Calculated properties

| Compound | Space group | System | Method | Remark | Result |
|---|---|---|---|---|---|
| rutile tin dioxide | - | Zn-Ta pair (ZnSn–TaSn), charge +1, spin 1, about C1 symmetry, nucleus: Sn with 6 O at 2.01 to 2.15 Å, 2.15 Å from the atom with the most spin, mean of 2 alike | DFT-HSE06 | - | net spin on the atom (in its Voronoi cell) -0.006 electrons; net s spin on the atom (in its PAW sphere) -0.004 electrons; net p spin on the atom (in its PAW sphere) -0.007 electrons; net d spin on the atom (in its PAW sphere) -0.002 electrons; net f spin on the atom (in its PAW sphere) 0.001 electrons |
| gallium nitride | - | P-Mn pair (PN–MnGa), charge 0, spin 2, about C3v symmetry, nucleus: Mn with 3 N at 1.99 Å and 1 P at 2.24 Å, part of the defect and with the most spin | DFT-HSE06 | - | net spin on the atom (in its Voronoi cell) 3.924 electrons; net s spin on the atom (in its PAW sphere) 0.028 electrons; net p spin on the atom (in its PAW sphere) 0.055 electrons; net d spin on the atom (in its PAW sphere) 3.740 electrons |
| HfZrO4 | Pc | W on Hf's site next to Y on Hf's site, polar orthorhombic phase, Hf and Zr in alternate (001) planes, charge -1, spin 1, about C1 symmetry, nucleus: Zr with 7 O at 2.04 to 2.31 Å, 3.43 Å from the atom with the most spin | PBEsol on HSE06 geometries | - | net spin on the atom (in its Voronoi cell) 0.014 electrons |
| 4H-silicon carbide | - | Rh interstitial (Rh_i), 4H polytype, charge +1, spin 1, about C3v symmetry, nucleus: C with 4 Si at 1.88 to 1.90 Å, 5.0 Å from the atom with the most spin, mean of 6 alike | r2SCAN on HSE06 geometries | the ground state is unsure | net spin on the atom (in its Voronoi cell) 0.006 electrons |
| beta-silicon nitride | P6_3/m, No. 176 | Hf-Al pair (HfSi–AlSi), charge 0, spin 1/2, about Cs symmetry, nucleus: Si with 4 N at 1.73 to 1.75 Å, 3.26 Å from the atom with the most spin, mean of 2 alike | PBEsol on HSE06 geometries | - | net spin on the atom (in its Voronoi cell) 0.001 electrons |
| m-hafnium oxide | - | Al-Al pair (AlHf–AlHf), charge -1, spin 1/2, about C1 symmetry, nucleus: Hf with 7 O at 2.03 to 2.32 Å, 4.81 Å from the atom with the most spin | DFT-HSE06 | this charge is never the stable one | net spin on the atom (in its Voronoi cell) 0.000 electrons |
| baddeleyite (zirconia) | - | Pd substitutional on Zr (PdZr), charge -3, spin 1/2, about C1 symmetry, nucleus: Zr with 7 O at 1.96 to 2.31 Å, 3.69 Å from the atom with the most spin | r2SCAN on HSE06 geometries | - | net spin on the atom (in its Voronoi cell) 0.011 electrons |
| silicon | - | Ag at a substitutional site (AgSi), charge +1, spin 1, about Cs symmetry, nucleus: Si with 4 Si at 2.35 to 2.36 Å, 5.84 Å from the atom with the most spin, mean of 4 alike | r2SCAN on HSE06 geometries | the ground state is unsure | net spin on the atom (in its Voronoi cell) 0.016 electrons |
| C | Fd-3m | Mo on C's site, charge -1, spin 1/2, about D2d symmetry, nucleus: Mo with 12 C at 1.86 to 2.59 Å, part of the defect and with the most spin | DFT-HSE06 | - | net spin on the atom (in its Voronoi cell) 0.718 electrons; net s spin on the atom (in its PAW sphere) 0.005 electrons; net p spin on the atom (in its PAW sphere) -0.004 electrons; net d spin on the atom (in its PAW sphere) 0.664 electrons |
| β-gallium oxide | C2/m, No. 12 | Fe-F pair (FeGa–FO), charge 0, spin 2, on the O site with 3 Ga at a mean 1.91 Å and the Ga site with 6 O at a mean 2.00 Å, about C1 symmetry, nucleus: F with 2 Ga at 1.90 to 2.13 Å and 1 Fe at 2.26 Å, part of the defect, 2.26 Å from the atom with the most spin | PBEsol on HSE06 geometries | - | net spin on the atom (in its Voronoi cell) 0.036 electrons |
| zinc-blende GaP | F-43m | O on P's site next to Si on Ga's site, charge +1, spin 1/2, about Cs symmetry, nucleus: Ga with 4 P at 2.36 to 2.37 Å, 3.78 Å from the atom with the most spin, mean of 2 alike | r2SCAN on HSE06 geometries | this charge is never the stable one | net spin on the atom (in its Voronoi cell) 0.015 electrons |
| zinc-blende Si0.5Ge0.5 | - | vacancy-Sn pair (VSi–SnGe), an ordered alloy, charge -1, spin 1/2, about Cs symmetry, nucleus: Si with 3 Ge at 2.39 to 2.45 Å and 1 Sn at 2.73 Å, 4.29 Å from the atom with the most spin, mean of 2 alike | PBEsol on HSE06 geometries | sensitive to the k-mesh | net spin on the atom (in its Voronoi cell) 0.055 electrons |
| bixbyite indium oxide | Ia-3, No. 206 | Ti-N pair (TiIn–NO), charge +3, spin 1/2, on the In site with 6 O at a mean 2.19 Å, about C1 symmetry, nucleus: Ti with 5 O at 1.94 to 2.00 Å and 1 N at 1.97 Å, part of the defect, 1.97 Å from the atom with the most spin | DFT-HSE06 | - | net spin on the atom (in its Voronoi cell) -0.024 electrons; net s spin on the atom (in its PAW sphere) -0.001 electrons; net p spin on the atom (in its PAW sphere) -0.002 electrons; net d spin on the atom (in its PAW sphere) -0.027 electrons |
| alpha-alumina | R-3c, No. 167 | Pt interstitial (Pt_i), charge +1, spin 1/2, about C1 symmetry, nucleus: Pt with 5 O at 2.02 to 2.31 Å and 1 Al at 2.19 Å, part of the defect and with the most spin | DFT-HSE06 | - | net spin on the atom (in its Voronoi cell) 0.666 electrons; net s spin on the atom (in its PAW sphere) -0.007 electrons; net p spin on the atom (in its PAW sphere) 0.004 electrons; net d spin on the atom (in its PAW sphere) 0.668 electrons |
| aluminum nitride | - | Hf-Hf pair (HfAl–HfAl), charge -1, spin 1/2, about Cs symmetry, nucleus: Hf with 5 N at 2.04 to 2.93 Å, part of the defect and with the most spin, mean of 2 alike | PBEsol on HSE06 geometries | - | net spin on the atom (in its Voronoi cell) 0.248 electrons |
| gallium arsenide | - | B-As pair (BGa–AsGa), charge +1, spin 1/2, about Cs symmetry, nucleus: Ga with 4 As at 2.45 to 2.49 Å, 5.72 Å from the atom with the most spin | PBEsol on HSE06 geometries | - | net spin on the atom (in its Voronoi cell) 0.022 electrons |